DFT results

Pd5Ag2Bi (C2/m) by HSE06 hybrid DFT -> density of states within about 0.4 eV of the Fermi level 0.291 states/eV per atom